Calculated properties

crystal	space group	method	density of states within about 0.2 eV of the Fermi level [states/eV per atom]
AuNi₂Sn₂	Pmma	SCAN	0.418